Calculated properties

Formula; Symmetry; System; Method; Result
Y(SeO3)F; P21/m; (001) surface, ending in YF over 2 O; r²SCAN; surface energy 0.77 J/m²
Sr₂ScGeSe₅(010); Cmc2₁, orthorhombic; outermost layer a half layer of Se, subsurface Se; r2SCAN+rVV10; tensile surface stress averaged over directions 0.5 N/m